monoclinic MnFe5Ni6 (space group C2/m, no. 12) was studied in PET-OMat-S (machine-learned potential) (remark: without LO-TO splitting), where its ω_max(Γ) equals 295 cm⁻¹. tetragonal Zr2Ge (space group I4/mmm, no. 139) was studied in PET-OMat-S (machine-learned potential) (remark: without LO-TO splitting), where its ω_max(Γ) equals 247 cm⁻¹. MgRu2Al3 (space group P4/mmm) was studied in SevenNet-l3i5 (machine-learned potential) (remark: without LO-TO splitting), where its ω_max(Γ) equals 414 cm⁻¹. trigonal CaMg2S3 (space group P-3m1, no. 164) was studied in PBEsol (remark: without LO-TO splitting), where its ω_max(Γ) equals 365 cm⁻¹. tetragonal Co2WSi2 (space group I4/mmm, no. 139) was studied in MACE-MPA-0 (machine-learned potential) (remark: without LO-TO splitting), where its ω_max(Γ) equals 537 cm⁻¹. Within PBEsol, tetragonal Hf2RuRh (space group P4/mmm, no. 123) (remark: without LO-TO splitting) is found to have an ω_max(Γ) of 188 cm⁻¹. monoclinic In2GaAl2As5 (space group C2, no. 5) was studied in SevenNet-0 (machine-learned potential) (remark: without LO-TO splitting), where its ω_max(Γ) equals 299 cm⁻¹. monoclinic Sb6Se4Te5 (space group C2/m, no. 12) was studied in MACE-MPA-0+D3(BJ) (machine-learned potential) (remark: without LO-TO splitting), where its ω_max(Γ) equals 185 cm⁻¹. Within PBEsol, TiNi5Cu2 (space group I4/mmm) (remark: without LO-TO splitting) is found to have an ω_max(Γ) of 288 cm⁻¹. Nb2CSi (space group P63/mmc) was studied in PBEsol (remark: without LO-TO splitting), where its ω_max(Γ) equals 620 cm⁻¹. Within SevenNet-0 (machine-learned potential), hexagonal Hf3Pd2In3 (space group P-62m, no. 189) (remark: without LO-TO splitting) is found to have an ω_max(Γ) of 154 cm⁻¹. hexagonal TaWCo4 (space group P63mc, no. 186) was studied in PET-OMat-S (machine-learned potential) (remark: without LO-TO splitting), where its ω_max(Γ) equals 378 cm⁻¹. orthorhombic Ba3Au3Ag2 (space group Cmcm, no. 63) was studied in PBEsol (remark: without LO-TO splitting), where its ω_max(Γ) equals 126 cm⁻¹. rhombohedral LiRuO3 (space group R3c, no. 161) was studied in MACE-MPA-0 (machine-learned potential) (remark: without LO-TO splitting), where its ω_max(Γ) equals 651 cm⁻¹. Within PET-OMAD-S (machine-learned potential), tetragonal Zr4TiIn5 (space group P4/mmm, no. 123) (remark: without LO-TO splitting) is found to have an ω_max(Γ) of 215 cm⁻¹. Within LDA, monoclinic LiScI4 (space group C2/m, no. 12) (remark: without LO-TO splitting) is found to have an ω_max(Γ) of 300 cm⁻¹. Within PBEsol, tetragonal IrPdGe (space group P4/nmm, no. 129) (remark: without LO-TO splitting) is found to have an ω_max(Γ) of 285 cm⁻¹. monoclinic Fe2Pt2Pd5 (space group C2/m, no. 12) was studied in PBEsol (remark: without LO-TO splitting), where its ω_max(Γ) equals 226 cm⁻¹. trigonal NaLiNb2Se4 (space group P-3m1, no. 164) was studied in PET-MAD-S 1.6 (machine-learned potential) (remark: without LO-TO splitting), where its ω_max(Γ) equals 309 cm⁻¹. Within MACE-MPA-0 (machine-learned potential), tetragonal Sc2TiRh3 (space group P4/mmm, no. 123) (remark: without LO-TO splitting) is found to have an ω_max(Γ) of 247 cm⁻¹. Within MACE-MPA-0 (machine-learned potential), tetragonal Y4HfRh5 (space group P4/mmm, no. 123) (remark: without LO-TO splitting) is found to have an ω_max(Γ) of 170 cm⁻¹. monoclinic PdAuAg (space group C2, no. 5) was studied in EAM (force field) (remark: without LO-TO splitting), where its ω_max(Γ) equals 181 cm⁻¹. Within PBEsol, La3Zn2Sn2 (space group Immm) (remark: without LO-TO splitting) is found to have an ω_max(Γ) of 236 cm⁻¹. monoclinic Sr3RuC4 (space group C2/m, no. 12) was studied in PET-OMat-S (machine-learned potential) (remark: without LO-TO splitting), where its ω_max(Γ) equals 1657 cm⁻¹. Within SevenNet-l3i5 (machine-learned potential), La2GaTe (space group Cmcm) (remark: without LO-TO splitting) is found to have an ω_max(Γ) of 130 cm⁻¹. Within PET-OMat-S (machine-learned potential), tetragonal Sr2AgGa (space group P4/mmm, no. 123) (remark: without LO-TO splitting) is found to have an ω_max(Γ) of 115 cm⁻¹. Within PET-OMat-S (machine-learned potential), monoclinic Cr2Hf2C3 (space group C2/m, no. 12) (remark: without LO-TO splitting) is found to have an ω_max(Γ) of 722 cm⁻¹. tetragonal ZrAgAl (space group I4mm, no. 107) was studied in PET-OMAD-S (machine-learned potential) (remark: without LO-TO splitting), where its ω_max(Γ) equals 278 cm⁻¹. tetragonal Ag4SnSe5 (space group I4/m, no. 87) was studied in PBEsol (remark: without LO-TO splitting), where its ω_max(Γ) equals 169 cm⁻¹. monoclinic SrY2Ni4Ga2 (space group C2/m, no. 12) was studied in MACE-MPA-0 (machine-learned potential) (remark: without LO-TO splitting), where its ω_max(Γ) equals 240 cm⁻¹. Within SevenNet-0+D3(BJ) (machine-learned potential), monoclinic PbMnBr4 (space group P2/m, no. 10) (remark: without LO-TO splitting) is found to have an ω_max(Γ) of 170 cm⁻¹. rhombohedral Rb2AuCl (space group R-3m, no. 166) was studied in PET-MAD-S 1.6 (machine-learned potential) (remark: without LO-TO splitting), where its ω_max(Γ) equals 125 cm⁻¹.